Calculated properties

r2SCAN meta-GGA gives La$_{3}$ScNi$_{8}$ (R3m, No. 160) an imaginary part of the dielectric constant due to interband transitions at 0.5 eV of 78, an imaginary part of the dielectric constant due to interband transitions at 0.75 eV of 68, an imaginary part of the dielectric constant due to interband transitions at 1 eV of 58, an imaginary part of the dielectric constant due to interband transitions at 1.25 eV of 43, an imaginary part of the dielectric constant due to interband transitions at 1.5 eV of 30 and an imaginary part of the dielectric constant due to interband transitions at 2 eV of 26.